DFT results

AlCa$_2$Zn$_{10}$ in Pnnm
functional: r2SCAN meta-GGA
Ca 3d PDOS at E$_F$ (states/eV/Ca atom): 0.46
Zn 3d PDOS at E$_F$ (states/eV/Zn atom): 0.006
Al 3p PDOS at E$_F$ (states/eV/Al atom): 0.28